HSE06 gives Rh4AgLi in Pmmm, no. 47 a calculated electronic band gap of 0.00 eV. HSE06 gives BaRhO6I in P312, no. 149 a calculated electronic band gap of 3.33 eV. r2SCAN+SOC predicts that In3AlBi4 in R3m has a calculated electronic band gap of 0.00 eV. PBEsol predicts that RbKNaSb in F-43m, no. 216 has a calculated electronic band gap of 0.76 eV. HSE06 gives ordered PbS0.2Se0.4Te0.4 in R3m, no. 160 a calculated electronic band gap of 0.91 eV. PBEsol+DMFT predicts that LaPd2SbAs in Cmcm (on the lattice of LaMn2SbAs) has a calculated electronic band gap of 0.00 eV. HSE06 gives LuOF in R-3m, no. 166 a calculated electronic band gap of 6.87 eV. HISS predicts that ordered In0.2Ga0.8P0.8Sb0.2 in R3m, no. 160 (on the lattice of InGa4As4Sb) has a calculated electronic band gap of 0.00 eV.